compound & space group & system & method & remark & result \\
\hline
non-crystalline Ga2O3 & - & Ga atom (with a share of the trapped electrons; neighbours O at 1.90, 1.91 and 1.92 Å; nearest metal Ga at 2.41 Å; 1.71 Å from the defect) at an O vacancy holding one H (charge -1; as H on metal; the missing O was bonded to 3 Ga; nearest metals Ga at 1.7 Å, Ga at 1.9 Å, Ga at 2.3 Å, Ga at 3.4 Å and Ga at 3.6 Å) & HSE06 ΔSCF on r2SCAN geometries & not checked against measurements; a learned potential made the glass; metals trap two of the electrons, and in HSE06 such forms are almost never as stable as charge +1; without the cell's charged background, about 0.2 eV higher per unit of positive charge & ΔE_B(Ga 2p) with respect to the pristine-film Ga average -0.54 eV \\
substitutional fluorine impurity (F_O) in amorphous In-Ga-Zn-O of composition In:Ga:Zn = 5:1:6 & - & mean value over the sites & HISS & a learned potential made the glass; not checked against measurements; some sites trap no further electrons; some of its traps are shallow in r2SCAN, and may ionise in a larger cell & (-/+) transition level below the conduction band -0.69 eV \\
zincblende Ga0.75Sc0.25N containing compensating cation vacancies (4.17% of cation sites) and nitrogen vacancies (4.17% of nitrogen sites) & - & fully relaxed Ga34Sc12N46 supercell, one special quasi-random structure & DFT-r2SCAN & - & a 4.608 Å \\
clean Pt(111) surface & - & tetrakis(dimethylamido)hafnium adsorbed on a full inhibitor layer of (dimethylamino)trimethylsilane (bound by SiMe3(NMe2) → SiC5H14N* + ½ H2; 1.8 per nm²), less one molecule per cell,, 10 Pa gas pressure, 1.67 nm² cell & transition-state theory on optB88-vdW//r2SCAN+rVV10 & not checked against measurements; with estimated vibrations & lg θ_eq for molecular adsorption at 250 °C, with no reactions considered 0.0 \\
gaseous Te(vinyl)Cl & - & name: chloro(vinyl)tellurium & ωB97M-V//ωB97X-D3(BJ) & - & tellurium 5p content of the orbital containing the added electron in the relaxed negative ion 68 %; chlorine 3p content of the orbital containing the added electron in the relaxed negative ion 27 %; rms radius of the added electron's orbital at the anion equilibrium geometry 2.1 Å \\
rocksalt MgO & - & diffusion of the Ga(Mg)-V(Mg) complex, path: the lowest for long-range travel, charge -1 & DFT-PBEsol & not checked against measurements & diffusion energy barrier 1.98 eV \\
aluminum phosphide (AlP) & No. 216 & Mn substituting for Al at an intrinsic stacking fault (ISF) on (111), q = -1 & DFT-r2SCAN & - & net atomic charge of Mn from Bader analysis, site nearest the fault plane 1.03 e; nearest-neighbor distance of Mn on the site nearest the fault plane 2.429 Å; QTAIM charge of Mn at a site remote from the fault 1.02 e; distance between Mn and its closest neighboring atom, far from the fault 2.422 Å \\
Ru & No. 194 & randomly distributed B interstitials, concentration of 6.2 per 100 host sites & DFT-PBEsol & - & RMS atomic displacement from lattice sites 0.10 Å; largest principal strain against the perfect crystal at equal volume (in any cell, uncertain by up to 2 points) 0.2 %; average number of ruthenium atoms coordinating an interstitial 6 \\
CH2NH adsorbed on Rh(111) & - & - & r2SCAN+rVV10//rev-vdW-DF2 & the same calculation in rev-vdW-DF2 missed its lab check; the slab's lower magnetic state isn't used & adsorption energy E_ads (negative = bound) -1.96 eV; ΔE_f (vs. CH4(g), NH3(g), H2(g)) 0.73 eV \\
HF2⁻ attack in water that opens the Si(OH)2O(SiH2O)2 ring (a cluster mimicking strained SiO2) at the Si–O bond of Si(OH)2-O & - & 3 additional explicit H₂O, etchant at 1 mol L⁻¹, associative reaction path & PBE0-D3(BJ)/SMD//B3LYP-D4 & this method missed its lab check; the change with temperature is unreliable & decadic logarithm of the Eyring–Polanyi rate per bond in s⁻¹ at 80 °C with etchant at 1 mol dm⁻³ 4.3 \\
H interstitial near the amorphous Al2O3/amorphous In3GaZn2O8 interface & - & 2.8 Å deep in the amorphous In3GaZn2O8 measured from interface #1, number of bonds: 1 to O for charge +1 e, 1 to In and 1 to Zn for charge -1 e & DFT-r2SCAN & one site in one model; shallow levels aren't counted; its depth differs with its charge & thermodynamically stable charge state for all Fermi levels in the gap of amorphous In3GaZn2O8 1 e \\
transition state in the aqueous cleavage of the Si-Si bond of Si(OH)3-SiH3 (a cluster model of silicon) by HCl & - & 3 further explicit waters, etchant at 1 mol/L, its parts already together, direct path with no adduct; at this point: Si-Cl forms, Si-Si breaks and 2 H transfers & ωB97M-V/SMD//B3LYP-D4 & - & Wiberg bond index of the Si–Si bond to the leaving group 0.23; intrinsic atomic orbital (IAO) charge on the Si center 1.71 e; intrinsic atomic orbital (IAO) charge of the departing silicon -0.26 e; Wiberg bond index of the forming Si–Cl bond 0.79 \\
amorphous multicomponent oxide with In, Ga and Zn cations in a mole ratio of 2:3:1 & - & O atom (of a hydroxyl; neighbours In at 2.14 Å (which has 5 O), In at 2.31 Å (6 O), In at 2.38 Å (6 O); H at 0.977 Å; 0.98 Å from the defect) at an O vacancy holding two H (charge +2; as one H on metal and a hydroxyl; the missing O was bonded to 2 In, 1 Ga and 1 Zn; nearest metals Ga at 1.8 Å, In at 2.2 Å, Zn at 2.5 Å, In at 2.5 Å and In at 3.6 Å) & DFT-r2SCAN & such values missed their lab check; a learned potential made the glass; the sign means little, as η is near 1 & C_Q(¹⁷O) -5.57 MHz; asymmetry parameter of the nuclear quadrupole interaction 0.98 \\
wurtzite ZnO & No. 186 & palladium incorporated on the zinc sublattice (Pd(Zn)), net magnetization 3 μB (q = +1), 2 μB (q = 0) & HISS & such barriers missed their lab check, and real ones can be far lower & electron capture barrier from Marcus theory (initial charge state +1) 0.41 eV; classical hole-capture energy barrier from the crossing of the configuration-coordinate curves, initial charge 0 0.10 eV; ΔE_b for h⁺ capture (Marcus), initial charge state 0 0.07 eV \\
gas-phase reaction ZnBr2 → ZnBr + Br & - & - & r2SCAN-D4//PBE0-D3(BJ) & - & BDE at 298 K 371.0 kJ/mol \\
titanium nitride (TiN) & No. 225 & isolated [100] nanowire with a diameter of 0.83 nm, made, wire stoichiometry Ti12N12, 24 atoms in the 1D unit cell, temperature 300 K, axial current flow & DFT-r2SCAN & not checked against measurements & ballistic conductance G_b with E_F shifted by -0.2 eV 6.86 G₀; ballistic conductance G_b with E_F shifted by -0.1 eV 7.49 G₀; ballistic conductance G_b with E_F shifted by +0.1 eV 7.99 G₀; ballistic conductance G_b with E_F shifted by +0.2 eV 7.96 G₀ \\
CH3CH(CH3)OH(a) → CH3C(CH3)OH(a) + H(a) on the Cu(111) facet & - & - & RPBE//rev-vdW-DF2 & the saddle is mainly another motion than the bond's breaking & E_a,app (from the gas-phase reactant) 1.59 eV \\
gaseous Si(OH)2(OEt) & - & name: ethoxodihydroxosilicon & ωB97M-V//ωB97X-D3(BJ) & - & silicon 3p content of the orbital containing the added electron in the relaxed negative ion 37 %; silicon 3s content of the orbital containing the added electron in the relaxed negative ion 32 %; oxygen 2p content of the orbital containing the added electron in the relaxed negative ion 17 %; hydrogen 1s content of the orbital containing the added electron in the relaxed negative ion 7 %; fraction of the relaxed anion's excess-electron orbital outside the occupied free-atom shells 4 %; rms radius of the added electron's orbital at the anion equilibrium geometry 1.8 Å \\
amorphous InGaZnO4 of low density (5.53 g/cm³) & - & O atom (bonded to 1 In, 1 Ga and 2 Zn at 1.84 to 2.47 Å), defect-free, quenched sample 2 & LAK on r2SCAN geometries & such values missed their lab check; a learned potential made the glass & C_Q(¹⁷O) 3.35 MHz \\
neutral Rh atom interacting with a neutral Te atom in vacuum & - & lowest state found, referenced to the free atoms & scalar-relativistic ωB97M-V & not checked against measurements & interatomic potential at 0.35 Å 8877.8 eV; interatomic potential at 0.4 Å 6128.5 eV; interatomic potential at 0.45 Å 4430.1 eV; interatomic potential at 0.5 Å 3298.9 eV; interatomic potential at 0.6 Å 1880.8 eV; interatomic potential at 0.7 Å 1081.9 eV \\
amorphous Al2O3 with 7.2×10¹⁴ OH/cm² & - & reaction O-H* + Mo(PhEt)2 → O-Mo(PhEt)(PhEt·H)* (Mo(PhEt)2 = bis(ethylbenzene)molybdenum) at a full inhibitor layer of aniline (bound by aniline + OH* → C6H6N* + H2O; 4.5 per nm²), 1.11 nm² periodic slab model & r2SCAN+rVV10 & not checked against measurements; a structure isn't fully relaxed; a surface atom is drawn up, over an unknown barrier; crowded by its periodic images; from a constrained structure, not a true saddle; one patch of a glass that a learned potential made; the slab has a lower form & barrier height measured from the adsorbed state 9.57 eV \\
bare Ge(100), with buckled dimers (p(2×2)) & - & surface Ge atom (bonded to 3 Ge, and to N of the adsorbate; 0.6 Å below the adsorbate-free surface's top heavy atom; one of 3 alike) beside the adsorbed product of the step Hf(NEtMe)4 → Hf(NEtMe)3* + NEtMe*, coverage 0.78 per nm² & PBEsol ΔSCF on r2SCAN+rVV10 geometries & its lab check passed, but had no case like this; a 3p hole stands in for the 3d one; the product may have lower forms & Ge 3d5/2 binding energy (referenced to the vacuum level of the adsorbate-free surface, calibrated to one measured line) 34.07 eV; ΔE_B(Ge 3d5/2) relative to the substrate line 0.25 eV \\
layered hexagonal (held flat) AlN with Cr on 50% of the cation sites & - & stress-free, one quasi-random Al24Cr24N48 cell & r2SCAN+rVV10 & not checked against measurements & a 3.375 Å; c-axis lattice constant 4.126 Å \\
amorphous SiO2 with 4.1×10¹⁴ OH/cm² & - & (cyclopentadienyl)tris(dimethylamido)hafnium adsorbed on a full inhibitor layer of bis(dimethylamino)dimethylsilane (bound by SiMe2(NMe2)2 + H* → SiC4H12N* + C2H7N; 2.1 per nm²), 1.45 nm² periodic slab model & ωB97M-V//r2SCAN+rVV10 & not checked against measurements; one patch of a glass that a learned potential made; the slab has a lower form & molecular ΔE_ads (negative for binding) -0.93 eV \\
Al/Co-terminated CoAl(110) with adsorbed AlH3 & - & - & r2SCAN+rVV10//rev-vdW-DF2 & the same calculation in rev-vdW-DF2 missed its lab check on binding energies; the slab's lower magnetic state isn't used & Gibbs adsorption energy within the harmonic approximation at 200 °C and 10 Pa -3.00 eV; Gibbs adsorption energy within the harmonic approximation at 300 °C and 10 Pa -2.77 eV; Gibbs adsorption energy within the harmonic approximation at 400 °C and 10 Pa -2.54 eV \\
polar orthorhombic (Pca21) Hf0.5Zr0.5O2 with Ba on 3.12% of the cation sites and compensating vacancies on 1.56% of the O sites & - & (111) film at -1% biaxial strain, one quasi-random Zr16Hf15BaO63 cell, single domain, axis 1 the long one and 3 along the polarization as counted from fluorite & DFT-PBEsol & not checked against measurements & d33,f along the film normal -3.17 pm/V \\
the gas-phase dissociative ionization e⁻ + Ni(C2H4) → Ni⁺ + C2H4 + 2 e⁻ & - & - & r2SCAN-D4//ωB97X-D3(BJ) & not checked against measurements & reaction threshold energy from thermochemistry at 0 K 9.83 eV \\
O vacancy with added H near the amorphous Al2O3/amorphous InGaZn4O7 interface & - & within non-crystalline Al2O3, 0.7 Å from interface no. 1 & HISS & one site in one model; shallow levels aren't counted; the passivant doesn't stay bonded at the defect; includes a wider rearrangement of the stack; its depth differs with its charge & thermodynamically stable charge state for all Fermi levels in the gap of amorphous InGaZn4O7 3 e \\
4H-SiC & - & calcium incorporated on the carbon sublattice (Ca(C)), 2b site, CN = 4 (Si), d_avg = 1.88 Å & DFT-r2SCAN & - & Q_Bader(Ca), q = +4 1.27 e; Q_Bader(Ca), q = +3 1.25 e; Q_Bader(Ca), q = +2 1.20 e; Q_Bader(Ca), q = +1 1.17 e; Q_Bader(Ca), q = -1 1.17 e; Q_Bader(Ca), q = -2 1.24 e \\
TiC & Fm-3m & dissolved Co, rich limits set by the pure elements or spontaneous vacancies, ignoring other compounds & DFT-r2SCAN & this method missed its lab check; this route is in doubt & activation energy for Ti-vacancy-mediated diffusion at equilibrium under Ti-rich conditions, referenced to the most stable site 9.87 eV; activation energy for C-vacancy-mediated diffusion at equilibrium under Ti-rich conditions, referenced to the most stable site 2.49 eV; activation energy for Ti-vacancy-mediated diffusion at equilibrium under C-rich conditions, referenced to the most stable site 9.07 eV; activation energy for C-vacancy-mediated diffusion at equilibrium under C-rich conditions, referenced to the most stable site 4.88 eV \\
gaseous Rh(MeCp)(C2H4) & - & name: (ethylene)(methylcyclopentadienyl)rhodium & ωB97X-D3(BJ) & - & min. Rh-C distance (centre to ligand) 2.063 Å; largest Rh–C separation between centre and ligand 2.270 Å; C2H4-Rh-MeCp angle 144 degrees \\
AlBrCl2 adsorbed on the (110) facet of Al3Ti with Al as the terminating layer & - & - & r2SCAN+rVV10//rev-vdW-DF2 & the same calculation in rev-vdW-DF2 missed its lab check on binding energies & Gibbs adsorption energy within the harmonic approximation at 200 °C and 10 Pa -0.87 eV; Gibbs adsorption energy within the harmonic approximation at 300 °C and 10 Pa -0.61 eV; Gibbs adsorption energy within the harmonic approximation at 400 °C and 10 Pa -0.35 eV \\